Simulation summary

Compound & System & Theory & Remark & E$_B$(W 4f7/2) (E$_F$ = 0, calibrated to one experimental line) [eV] & W 4f7/2 relative binding energy (substrate line set to zero) [eV] \\
\hline
bare W(110) & surface W atom (bonded to 10 W, and to 2 C of the adsorbate; 0.1 Å above the adsorbate-free surface's top heavy atom; one of 2 alike) beside the adsorbed product of the step CoCp2 → Co(C5H5)* + C5H5*, coverage 0.88 per nm² & PBEsol ΔSCF on r2SCAN+rVV10 geometries & its lab check passed, but had no case like this; the product may have lower forms & 31.26 & -0.13 \\